DFT results

r2SCAN gives KCo2Se2 (I4/mmm) a volume of 20.9 Å³ per atom.
PBE gives calcium hexafluoroplatinate (R-3) a bulk modulus of 12 GPa.